Calculated properties

| Formula | Case | Theory | Remark | Ionization energy of occupied level 13, counted from the highest, degenerate levels grouped [eV] | Ionization energy of occupied level 14, counted from the highest, degenerate levels grouped [eV] | Ionization energy of occupied level 15, counted from the highest, degenerate levels grouped [eV] |
|---|---|---|---|---|---|---|
| gaseous Pd(OH)2 | name: dihydroxopalladium | G0W0@ωB97X-D3(BJ)//ωB97X-D3(BJ) | not checked against measurements | 17.3 | 29.6 | 30.2 |